Calculated properties

| compound | space group | system | theory | remark | result |
|---|---|---|---|---|---|
| ordered CdHf₀.₅Zr₀.₅O₃ | I4/m, tetragonal | - | GGA-PBE | doubtful | hole mass (harmonic mean over directions) 2.623 m_e |
| InGaAl2O6 | R3 | - | RPBE | - | hole mass (harmonic mean over directions) 1.838 m_e |
| ordered W₀.₇₅Mo₀.₂₅O₃ | Pmm2, orthorhombic | -3% isotropic strain within the (001) plane | GGA-PBEsol | doubtful: the gap is so narrow that the bands may be inverted | hole mass (harmonic mean over directions) 1.538 m_e |
| W2S3Se | Cm | at 3 GPa | GFN1-xTB (tight binding) | - | hole mass (harmonic mean over directions) 0.530 m_e |
| CdB2ZrO6 | R-3 | - | GGA-PBE | - | hole mass (harmonic mean over directions) 1.221 m_e |
| Sr₂TiSnO₆ | I4/m, tetragonal | +1.5% uniaxial deformation along [001] | GGA-PBEsol | doubtful | hole mass (harmonic mean over directions) 1.808 m_e |
| α-quartz SiO2 | P3221 | +3% uniaxial strain along [0001], other dimensions held | GGA-PBE | doubtful | hole mass (harmonic mean over directions) 3.442 m_e |
| ordered Mg₀.₅Zn₀.₅S₀.₆₂₅Se₀.₃₇₅ | R3m, rhombohedral | - | GGA-PBEsol | - | hole mass (harmonic mean over directions) 0.430 m_e |
| LuGaO₃ | P6₃/mmc, hexagonal | [0001]–[112̄0] shear strain: +0.75% | GGA-PBE | - | hole mass (harmonic mean over directions) 1.179 m_e; energy relative to the unstrained cell 0.228 meV/atom; shear stress 0.776 GPa |
| H₂ZnSO₅ | P1̄, triclinic | (100)-plane biaxial strain: -3.6%, cell clamped out of plane | mBJ | doubtful: the differences between the cells may be largely numerical noise or rounding | hole mass (harmonic mean over directions) 2.148 m_e |
| Tl3AsSe3 | R3m | - | r2SCAN meta-GGA | - | hole mass (harmonic mean over directions) 0.446 m_e |
| Ca4PdO6 | R-3c | -3.6% biaxial strain in the (0001) plane, other dimensions held | r2SCAN meta-GGA | - | hole mass (harmonic mean over directions) 1.785 m_e; energy relative to the unstrained cell 31.53 meV/atom; mean in-plane stress, positive in tension -11.57 GPa |
| Pb₆SeS₅ | C2/m, monoclinic | - | GLLB-SC | doubtful | hole mass (harmonic mean over directions) 0.180 m_e |
| ordered Hf₀.₂₅Ti₀.₂₅Zr₀.₅S₂ | C222, orthorhombic | (100)-plane biaxial strain: +3%, cell clamped out of plane | GFN1-xTB (tight binding) | doubtful | hole mass (harmonic mean over directions) 0.733 m_e |
| chalcopyrite-type LiPN₂ | - | -0.5% isotropic strain within the (001) plane | optB88-vdW | - | hole mass (harmonic mean over directions) 1.308 m_e; energy relative to the unstrained cell 0.269 meV/atom; mean in-plane stress, positive in tension -0.800 GPa |
| In3Ga2P5 | I-4m2 | +2.4% uniaxial strain along [100] | DFT-LDA | - | hole mass (harmonic mean over directions) 0.162 m_e; energy relative to the unstrained cell 4.196 meV/atom; uniaxial stress, positive in tension 2.411 GPa |
| Ge₃Hf₃N₈ | Pm, monoclinic | - | GGA-PBEsol | doubtful | hole mass (harmonic mean over directions) 1.350 m_e |
| Sr₂BiNbO₆ | Pmm2, orthorhombic | - | GGA-PBE | doubtful | hole mass (harmonic mean over directions) 1.056 m_e |
| ordered W₀.₅Mo₀.₅Se₂ | - | two-dimensional (2D) nanosheet | rSCAN | - | hole mass (harmonic mean over directions) 0.513 m_e |
| ordered ScIn₀.₅Ga₀.₅S₃ | Cm, monoclinic | (001)-plane biaxial strain: +2%, cell clamped out of plane | GGA-PBEsol | - | hole mass (harmonic mean over directions) 0.667 m_e; energy relative to the unstrained cell 5.539 meV/atom; mean in-plane stress, positive in tension 2.152 GPa |
| Ba₃ZrTi₂O₉ | Cmm2, orthorhombic | (100)-plane biaxial strain: +1.6%, cell clamped out of plane | GGA-PBEsol | doubtful | hole mass (harmonic mean over directions) 1.221 m_e |
| ordered Mg₀.₂₅Zn₀.₇₅Se₀.₅Te₀.₅ | P3m1, trigonal | +1.6% isotropic strain within the (0001) plane | AM05 | - | hole mass (harmonic mean over directions) 0.338 m_e; energy relative to the unstrained cell 3.859 meV/atom; mean in-plane stress, positive in tension 1.382 GPa |
| ordered In₀.₂₅Ga₀.₅Al₀.₂₅Se | P3m1, trigonal | -2% isotropic strain within the (0001) plane | PBE+D3(BJ) | - | hole mass (harmonic mean over directions) 0.420 m_e; energy relative to the unstrained cell 7.018 meV/atom; mean in-plane stress, positive in tension -2.191 GPa |
| Ga₆Se₅S | - | two-dimensional (2D) nanosheet | GLLB-SC | doubtful | hole mass (harmonic mean over directions) 2.939 m_e |